Calculated properties

According to DFT (r2SCAN), an O atom (bonded to 1 In, 1 Ga and 1 Zn; 3.79 Å from the defect) at interstitial H (charge -1; as H on metal; nearest metals In at 1.8 Å, In at 2.9 Å, Zn at 3.3 Å, In at 3.4 Å and Zn at 3.5 Å) in amorphous InGaZnO4 of low density (5.24 g/cm³) (remark: not checked against measurements; a learned potential made the glass; usually not the lowest form at this charge; without the cell's charged background, about 0.2 eV higher per unit of positive charge; with the core hole its sign may differ) has an initial-state O 1s binding energy relative to the average for oxygen in the defect-free film of 0.10 eV and an O 1s binding energy shift in the initial-state approximation, relative to the same atom without the defect of 0.01 eV.
At the DFT (r2SCAN) level, an O atom (bonded to 2 In and 2 Zn; 3.15 Å from the defect) at an O vacancy holding two H (charge +2; as one H on metal and a hydroxyl; the missing O was bonded to 4 In; nearest metals In at 2.0 Å, In at 2.1 Å, In at 2.4 Å, In at 2.6 Å and In at 3.5 Å) in amorphous ternary oxide containing indium and zinc in a mole ratio of 1 to 1 (remark: not checked against measurements; a learned potential made the glass; without the cell's charged background, about 0.2 eV higher per unit of positive charge; with the core hole its sign may differ) shows an initial-state O 1s binding energy relative to the average for oxygen in the defect-free film of 0.37 eV and an O 1s binding energy shift in the initial-state approximation, relative to the same atom without the defect of 0.12 eV.
According to DFT (r2SCAN), an O atom (bonded to 3 In; 3.92 Å from the defect) at interstitial H (charge -1; as H on metal; nearest metals In at 1.7 Å, In at 2.2 Å, Zn at 2.3 Å, Zn at 3.4 Å and In at 3.5 Å) in a-InGaZnO (In:Ga:Zn = 10:1:1) (remark: not checked against measurements; a learned potential made the glass; usually not the lowest form at this charge; includes a lasting rearrangement of the glass; without the cell's charged background, about 0.2 eV higher per unit of positive charge; with the core hole its sign may differ) has an initial-state O 1s binding energy relative to the average for oxygen in the defect-free film of -0.50 eV and an O 1s binding energy shift in the initial-state approximation, relative to the same atom without the defect of -0.02 eV.
At the DFT (r2SCAN) level, an O atom (bonded to 1 In and 2 Ga; 1.43 Å from the defect) at an O vacancy holding two H (charge +2; as one H on metal and a hydroxyl; the missing O was bonded to 1 Ga and 3 Zn; nearest metals Zn at 1.8 Å, Zn at 1.9 Å, Zn at 2.1 Å, Ga at 2.4 Å and In at 3.4 Å) in a-InGaZnO (In:Ga:Zn = 1:2:1) (remark: not checked against measurements; a learned potential made the glass; without the cell's charged background, about 0.2 eV higher per unit of positive charge; with the core hole its sign may differ) shows an initial-state O 1s binding energy relative to the average for oxygen in the defect-free film of 0.46 eV and an O 1s binding energy shift in the initial-state approximation, relative to the same atom without the defect of 1.30 eV.
According to DFT (r2SCAN), an O atom (bonded to 1 In and 2 Ga; 3.95 Å from the defect) at an O vacancy (charge 0; the missing O was bonded to 1 In, 1 Ga and 1 Zn; nearest metals Ga at 1.4 Å, Zn at 1.6 Å, In at 2.4 Å, Ga at 3.1 Å and In at 3.4 Å) in a-InGaZnO (In:Ga:Zn = 1:3:2) (remark: not checked against measurements; a learned potential made the glass; with the core hole its sign may differ) has an initial-state O 1s binding energy relative to the average for oxygen in the defect-free film of -0.38 eV and an O 1s binding energy shift in the initial-state approximation, relative to the same atom without the defect of -0.05 eV.
At the DFT (r2SCAN) level, an O atom (bonded to 1 In, 1 Ga and 2 Zn; 2.94 Å from the defect) at an O vacancy holding one H (charge +1; as H on metal; the missing O was bonded to 1 In and 2 Ga; nearest metals Ga at 2.1 Å, Ga at 2.4 Å, In at 2.7 Å, Zn at 3.2 Å and Zn at 3.2 Å) in a-InGaZnO (In:Ga:Zn = 2:1:2) (remark: not checked against measurements; a learned potential made the glass; without the cell's charged background, about 0.2 eV higher per unit of positive charge; with the core hole its sign may differ) shows an initial-state O 1s binding energy relative to the average for oxygen in the defect-free film of -0.09 eV and an O 1s binding energy shift in the initial-state approximation, relative to the same atom without the defect of -0.19 eV.
According to DFT (r2SCAN), an O vacancy (charge +2) in a-InGaZnO (In:Ga:Zn = 1:1:4) (remark: not checked against measurements; a learned potential made the glass; without the cell's charged background, about 0.2 eV higher per unit of positive charge; with the core hole its sign may differ; some sites include a lasting rearrangement of the glass) has a site-averaged initial-state chemical shift of the O 1s binding energy (mean for neighbouring O atoms up to 4 Å from the defect, relative to their own defect-free values, 16 defect sites) of 0.18 eV, an O 1s core-level shift ΔE_B in the initial-state approximation, averaged over all O within 4 Å of the defect and referenced to those atoms without the defect (lowest value among 16 sites) of -0.06 eV and a highest of 16 per-site averages of the initial-state O 1s XPS binding energy shift for oxygen within 4 Å of the defect, with respect to the same atoms in its absence of 0.33 eV.
According to DFT (r2SCAN), an O atom (bonded to 2 In, 1 Ga and 1 Zn; 3.79 Å from the defect) at an O vacancy holding two H (charge +2; as one H on metal and a hydroxyl; the missing O was bonded to 4 In; nearest metals In at 2.0 Å, In at 2.3 Å, In at 2.4 Å, In at 2.7 Å and In at 3.6 Å) in a-InGaZnO (In:Ga:Zn = 2:1:1) (remark: not checked against measurements; a learned potential made the glass; without the cell's charged background, about 0.2 eV higher per unit of positive charge; with the core hole its sign may differ) has an initial-state O 1s binding energy relative to the average for oxygen in the defect-free film of -0.23 eV and an O 1s binding energy shift in the initial-state approximation, relative to the same atom without the defect of 0.15 eV.
At the DFT (r2SCAN) level, an O atom (bonded to 2 Ga and 1 Zn; 3.13 Å from the defect) at interstitial H (charge +1; as a hydroxyl; nearest metals Ga at 2.4 Å, Zn at 2.6 Å, Zn at 2.8 Å, Ga at 2.8 Å and In at 3.0 Å) in a-InGaZnO (In:Ga:Zn = 1:1:2) (remark: not checked against measurements; a learned potential made the glass; without the cell's charged background, about 0.2 eV higher per unit of positive charge; with the core hole its sign may differ) shows an initial-state O 1s binding energy relative to the average for oxygen in the defect-free film of -0.18 eV and an O 1s binding energy shift in the initial-state approximation, relative to the same atom without the defect of 0.06 eV.
According to DFT (r2SCAN), an O atom (bonded to 4 In; 3.74 Å from the defect) at an O vacancy holding one H (charge -1; as H on metal; the missing O was bonded to 1 In, 1 Ga and 2 Zn; nearest metals In at 1.4 Å, In at 2.1 Å, In at 2.1 Å, Zn at 3.0 Å and Ga at 3.4 Å) in a-InGaZnO (In:Ga:Zn = 4:2:3) (remark: not checked against measurements; a learned potential made the glass; metals trap two of the electrons, and in HSE06 such forms are almost never as stable as charge +1; without the cell's charged background, about 0.2 eV higher per unit of positive charge; with the core hole its sign may differ) has an initial-state O 1s binding energy relative to the average for oxygen in the defect-free film of 0.48 eV and an O 1s binding energy shift in the initial-state approximation, relative to the same atom without the defect of -0.12 eV.
According to DFT (r2SCAN), an O atom (bonded to 2 In and 1 Ga; 3.51 Å from the defect) at an O vacancy holding one H (charge -1; as H on metal; the missing O was bonded to 1 In, 2 Ga and 1 Zn; nearest metals Ga at 1.3 Å, In at 1.7 Å, Zn at 2.7 Å, Ga at 3.1 Å and Zn at 3.3 Å) in amorphous In-Ga-Zn oxide (In:Ga:Zn = 2:1:3) (remark: not checked against measurements; a learned potential made the glass; metals trap two of the electrons, and in HSE06 such forms are almost never as stable as charge +1; without the cell's charged background, about 0.2 eV higher per unit of positive charge; with the core hole its sign may differ) has an initial-state O 1s binding energy relative to the average for oxygen in the defect-free film of -0.33 eV and an O 1s binding energy shift in the initial-state approximation, relative to the same atom without the defect of -0.46 eV.
At the DFT (r2SCAN) level, an O atom (bonded to 4 In; to 3 In without the defect; 2.72 Å from the defect) at an O vacancy holding one H (charge -1; as H on metal; the missing O was bonded to 3 In; nearest metals In at 1.4 Å, In at 1.9 Å, In at 2.3 Å, In at 3.1 Å and In at 3.8 Å) in amorphous In2O3 (remark: not checked against measurements; a learned potential made the glass; metals trap two of the electrons, and in HSE06 such forms are almost never as stable as charge +1; without the cell's charged background, about 0.2 eV higher per unit of positive charge; with the core hole its sign may differ) shows an initial-state O 1s binding energy relative to the average for oxygen in the defect-free film of -0.27 eV and an O 1s binding energy shift in the initial-state approximation, relative to the same atom without the defect of 0.15 eV.
At the DFT (r2SCAN) level, an O atom (bonded to 4 Zn; 3.86 Å from the defect) at interstitial H (charge -1; as a hydroxyl; nearest metals Zn at 2.4 Å, Zn at 2.4 Å, Zn at 2.4 Å, Ga at 2.9 Å and Zn at 2.9 Å) in amorphous ternary oxide containing gallium and zinc in a mole ratio of 1 to 5 (remark: not checked against measurements; a learned potential made the glass; metals trap two of the electrons, and in HSE06 such forms are almost never as stable as charge +1; without the cell's charged background, about 0.2 eV higher per unit of positive charge; with the core hole its sign may differ) shows an initial-state O 1s binding energy relative to the average for oxygen in the defect-free film of 0.49 eV and an O 1s binding energy shift in the initial-state approximation, relative to the same atom without the defect of 0.62 eV.
At the DFT (r2SCAN) level, an O atom (bonded to 4 Ga; 2.31 Å from the defect) at interstitial H (charge -1; as H on metal; nearest metals Ga at 1.7 Å, Ga at 1.8 Å, Ga at 2.3 Å, Ga at 2.8 Å and In at 3.3 Å) in amorphous ternary oxide containing indium and gallium in a mole ratio of 1 to 5 (remark: not checked against measurements; a learned potential made the glass; usually not the lowest form at this charge; without the cell's charged background, about 0.2 eV higher per unit of positive charge; with the core hole its sign may differ) shows an initial-state O 1s binding energy relative to the average for oxygen in the defect-free film of -0.34 eV and an O 1s binding energy shift in the initial-state approximation, relative to the same atom without the defect of -0.06 eV.
At the DFT (r2SCAN) level, an O atom (bonded to 2 In and 1 Zn; 3.91 Å from the defect) at interstitial H (charge -1; as H on metal; nearest metals In at 2.0 Å, In at 2.0 Å, Zn at 2.4 Å, Zn at 2.8 Å and In at 3.6 Å) in a-InGaZnO (In:Ga:Zn = 5:1:3) (remark: not checked against measurements; a learned potential made the glass; usually not the lowest form at this charge; without the cell's charged background, about 0.2 eV higher per unit of positive charge; with the core hole its sign may differ) shows an initial-state O 1s binding energy relative to the average for oxygen in the defect-free film of -0.34 eV and an O 1s binding energy shift in the initial-state approximation, relative to the same atom without the defect of 0.04 eV.
According to DFT (r2SCAN), an O atom (of a hydroxyl; neighbours Ga at 1.99 Å (which has 5 O), In at 2.23 Å (6 O); H at 0.992 Å; 0.99 Å from the defect) at interstitial H (charge -1; as a hydroxyl; nearest metals Ga at 2.5 Å, In at 2.6 Å, In at 2.7 Å, Ga at 2.8 Å and In at 3.1 Å) in a-InGaZnO (In:Ga:Zn = 4:1:1) (remark: not checked against measurements; a learned potential made the glass; metals trap two of the electrons, and in HSE06 such forms are almost never as stable as charge +1; includes a lasting rearrangement of the glass; without the cell's charged background, about 0.2 eV higher per unit of positive charge; with the core hole its sign may differ) has an initial-state O 1s binding energy relative to the average for oxygen in the defect-free film of 0.04 eV and an O 1s binding energy shift in the initial-state approximation, relative to the same atom without the defect of 0.49 eV.
According to DFT (r2SCAN), an O atom (bonded to 2 In and 2 Zn; 3.63 Å from the defect) at an O vacancy holding two H (charge 0; as two H on metals; the missing O was bonded to 2 In and 2 Zn; nearest metals Zn at 1.9 Å, Zn at 2.3 Å, In at 2.4 Å, In at 2.6 Å and Zn at 2.7 Å) in amorphous In-Zn oxide (In:Zn = 1:3) (remark: not checked against measurements; a learned potential made the glass; includes a lasting rearrangement of the glass; with the core hole its sign may differ) has an initial-state O 1s binding energy relative to the average for oxygen in the defect-free film of 0.42 eV and an O 1s binding energy shift in the initial-state approximation, relative to the same atom without the defect of 0.15 eV.
At the DFT (r2SCAN) level, an O atom (neighbours Ga at 1.88 Å (which has 4 O), Zn at 1.94 Å (4 O), In at 2.13 Å (5 O), In at 2.39 Å (6 O)) in amorphous In-Ga-Zn oxide (In:Ga:Zn = 3:1:2) (defect-free, quenched sample 5) (remark: not checked against measurements; a learned potential made the glass) shows an initial-state O 1s binding energy relative to the average for oxygen in the defect-free film of 0.09 eV.
According to DFT (r2SCAN), an O atom (bonded to 1 In, 1 Ga and 2 Zn; 3.28 Å from the defect) at an O vacancy (charge 0; the missing O was bonded to 3 In; nearest metals In at 1.7 Å, In at 2.0 Å, In at 2.6 Å, Zn at 3.3 Å and In at 3.6 Å) in a-InGaZnO (In:Ga:Zn = 3:1:1) (remark: not checked against measurements; a learned potential made the glass; with the core hole its sign may differ) has an initial-state O 1s binding energy relative to the average for oxygen in the defect-free film of -0.44 eV and an O 1s binding energy shift in the initial-state approximation, relative to the same atom without the defect of -0.22 eV.
According to DFT (r2SCAN), an O atom (bonded to 2 In and 1 Ga; 3.14 Å from the defect) at an O vacancy (charge +2; the missing O was bonded to 1 In and 2 Ga; nearest metals In at 1.9 Å, Ga at 2.0 Å, Ga at 2.1 Å, In at 3.3 Å and In at 3.4 Å) in amorphous In-Ga oxide (In:Ga = 1:2) (remark: not checked against measurements; a learned potential made the glass; includes a lasting rearrangement of the glass; without the cell's charged background, about 0.2 eV higher per unit of positive charge; with the core hole its sign may differ) has an initial-state O 1s binding energy relative to the average for oxygen in the defect-free film of 0.25 eV and an O 1s binding energy shift in the initial-state approximation, relative to the same atom without the defect of 0.24 eV.
At the DFT (r2SCAN) level, an O atom (bonded to 3 In and 1 Ga; 3.72 Å from the defect) at interstitial H (charge -1; as H on metal; nearest metals Ga at 1.7 Å, In at 2.0 Å, Ga at 3.3 Å, In at 3.3 Å and In at 3.4 Å) in amorphous ternary oxide containing indium and gallium in a mole ratio of 1 to 1 (remark: not checked against measurements; a learned potential made the glass; usually not the lowest form at this charge; without the cell's charged background, about 0.2 eV higher per unit of positive charge; with the core hole its sign may differ) shows an initial-state O 1s binding energy relative to the average for oxygen in the defect-free film of 0.01 eV and an O 1s binding energy shift in the initial-state approximation, relative to the same atom without the defect of -0.54 eV.